Compound & System & Theory & Remark & Result \\
\hline
elementary step Rh(CH2CHCH2)(CO)2* + O* ⟶ Rh(CH2CHCH)(CO)2* + OH* on O-precovered Rh(211) at 7.5 O per nm² & surface cell area 1.07 nm² & harmonic transition-state theory on RPBE//rev-vdW-DF2 & the layer rearranges into a higher form than its reference, and a lower one may exist; may be too fast, as any rise to the separated fragments isn't counted & log10 k_fwd (s⁻¹ per site, unit coverages) at 200 °C 2.9; log10 k_fwd (s⁻¹ per site, unit coverages) at 300 °C 4.6; log10 k_fwd (s⁻¹ per site, unit coverages) at 400 °C 5.8 \\
reaction Ir(C2H4)2(acac)* → Ir(C2H4)2* + acac* on Ir(211) precovered with 7.7 CO per nm² & 1.82 nm² cell, acac: acetylacetonate & harmonic transition-state theory on optB88-vdW//rev-vdW-DF2 & the same calculation in rev-vdW-DF2 missed its lab check on clean surfaces' barriers; the barrier may be too high, as the path starts above the reactants' lowest state; DFT didn't follow the whole path; may be too fast, as any rise to the separated fragments isn't counted & log10 kf(200 °C) in s⁻¹ 7.4; log10 kf(300 °C) in s⁻¹ 8.4; log10 kf(400 °C) in s⁻¹ 9.1; decadic logarithm of the reactive sticking coefficient at 300 °C in the absence of blocking by the layer -2.4 \\
reaction Ru(Me-amd)2(CO)2* → Ru(Me-amd)2(CO)* + CO* on Ru(0001) precovered with 5.7 NH per nm² & 1.59 nm² cell, Me-amd: N,N'-dimethylacetamidinate & harmonic transition-state theory on optB88-vdW//rev-vdW-DF2 & the same calculation in rev-vdW-DF2 missed its lab check on clean surfaces' barriers; may be too fast, as any rise to the separated fragments isn't counted & log10 kf(200 °C) in s⁻¹ 10.9; log10 kf(300 °C) in s⁻¹ 11.3; log10 kf(400 °C) in s⁻¹ 11.6; decadic logarithm of the reactive sticking coefficient at 300 °C in the absence of blocking by the layer 0.0 \\
reaction Mo(CH2CHCH2)Cp(CO)2* + O* → Mo(cyclo[CCHCHCHCH])(CH2CHCH2)(CO)2* + OH* on Mo(110) precovered with 9.1 O per nm² & surface cell area 1.75 nm² & harmonic transition-state theory on rev-vdW-DF2 & this method missed its lab check on clean surfaces' barriers; may be too fast, as any rise to the separated fragments isn't counted & log10 k_fwd (s⁻¹ per site, unit coverages) at 200 °C -6.6; log10 k_fwd (s⁻¹ per site, unit coverages) at 300 °C -3.4; log10 k_fwd (s⁻¹ per site, unit coverages) at 400 °C -1.1 \\